Q: What does r²SCAN give for a dilute Al impurity in Ca5Ir3O12 [P-62m, #189] (remark: it replaces Ir; with a chemical potential of -1.1 eV for the replaced atom)?
A: The heat of solution from its element is -6.16 eV.

Task: estimate the r2SCAN+rVV10 with HSE06 band edges result for the P_S defect in Tl4SiS4 [Cc, #9] (4a position (0.47, 0.06, 0.62), optimal growth conditions for forming this defect).
Answer: formation energy with Fermi level in mid gap 0.60 eV

Q: What does r2SCAN with HSE06 band edges give for the Vac_Ag defect in Ba2AgSi3 [Fddd, #70]?
A: The transition level above valence band (0/-1) is 0.01 eV and the transition level below conduction band (0/-1) is 0.16 eV.

Task: estimate the r2SCAN+rVV10 result for the (11-2) surface of La6SiSe3S2 [C2/m] (ending in La6SiSe3S2 over La6SiSe3S2).
Answer: surface energy 0.8 J/m2

Q: What does r²SCAN give for a statistically disordered mixed crystal of Cu2ZnSn0.25Ge0.75S4 [I-4, #82]?
A: The formation energy is -0.6 eV/atom.

Task: estimate the r2SCAN+U result for AgMo3O6(PO4)2 (100) [P2_1/m, #11] (top layer Ag, then O).
Answer: calculated gap at face 1.61 eV

Q: What does HSE06 give for a Sn_In-W_In pair in c-In2O3 (remark: shallow levels aren't counted)?
A: The highest stable charge is 4 e and the lowest stable charge is 3 e.

Task: estimate the r2SCAN+rVV10 with HSE06 band edges result for the Sn_In defect in chalcopyrite CuInTe2 (growth conditions most conducive to defect formation).
Answer: formation energy with Fermi level at valence band top (charge +1) 0.07 eV, formation energy with Fermi level at valence band top (charge 0) 0.72 eV and formation energy with Fermi level at valence band top (charge -1) 1.70 eV

Task: estimate the r²SCAN result for CaBe2Ge2-type UCo2P2 (112) (top layer Co, then P).
Answer: outer atoms move out from slab middle (Co) -0.71 Å

Task: estimate the r²SCAN result for the (010) surface of Y2ScIrGa3Ge2 [Amm2] (ending in Y over Ge).
Answer: tensile surface stress averaged over directions 1.7 N/m

Task: estimate the r2SCAN+rVV10 with HSE06 band edges result for F on Te's site in CdZn3Te4 [P-43m].
Answer: transition level above valence band (+1/-1) 1.11 eV and transition level below conduction band (+1/-1) 0.93 eV

Task: estimate the r2SCAN with HSE06 band edges result for the Vac_Si defect in 24R-SiC [R3m, #160] (3a (0, 0, 0.71)).
Answer: unpaired electrons (charge +2) 0.00, unpaired electrons (charge +1) 1, unpaired electrons (charge -1) 3 and unpaired electrons (charge -2) 2